DFT results

Crystal & Symmetry & System & measured & Method & Remark & Result \\
\hline
monoclinic N4Nb3Ta & Cm & C atom occupying a N lattice site (CN) (next to 6 Nb), 1 in 12 & - & PBEsol & - & DOS within ~0.4 eV of E_F 0.256 states/eV per atom \\
zinc-blende gallium(III) phosphide(110) slab & - & 9.6 Å film & ionisation energy = 5.98 eV (single crystal, (110) face, 1x1 surface) & PBE & - & ionisation energy 5.4 eV \\
AgAlCu & - & slab model of the (100) surface, about 8 Å thick & - & PBE & doubtful & DOS within ~0.2 eV of E_F 0.293 states/eV per atom \\
B20 manganese silicide(001) slab & P213 & 9.0 Å film & - & PBE & - & magnetic moment 0.8 μ_B/atom \\